Within r²SCAN+rVV10, monoclinic C₈H₁₀Cl₂N₆Zn [C2/c] is found to have a conduction-band effective mass of 3.00 mₑ.
tetragonal thallium gallium diselenide [I4/mcm] was studied in r²SCAN+rVV10, where its conduction-band effective mass equals 0.37 mₑ.
Within r²SCAN+rVV10, orthorhombic ordered Mg₀.₅Cd₀.₅Se [Pmc2₁] is found to have a conduction-band effective mass of 0.18 mₑ.
Within r²SCAN+U+rVV10, orthorhombic Cr₃Cl₅F [Cmmm] is found to have a conduction-band effective mass of 4.70 mₑ.
Within r²SCAN+U, rhombohedral Cr(OH)₃ [R-3] is found to have a conduction-band effective mass of 2.10 mₑ.
Within r²SCAN+rVV10, C10H11NO2S [P-1] is found to have a conduction-band effective mass of 14.00 mₑ.
tetragonal CsRb₂TeF [P4/mmm] was studied in r²SCAN+rVV10, where its conduction-band effective mass equals 0.30 mₑ.
Within r²SCAN+rVV10, monoclinic Mg₃SnTe₄ [P2/c] is found to have a conduction-band effective mass of 0.29 mₑ.
monoclinic CaNi₂O₄ [P2/c] was studied in r²SCAN+U, where its conduction-band effective mass equals 2.30 mₑ.
Within r²SCAN+rVV10, monoclinic LaPS₄ [P2₁/c] is found to have a conduction-band effective mass of 1.20 mₑ.
Within r²SCAN+U, triclinic NiInF₆ [P-1] is found to have a conduction-band effective mass of 7.00 mₑ.
orthorhombic SrMnO₂I [Cmcm] was studied in r²SCAN+U, where its conduction-band effective mass equals 2.60 mₑ.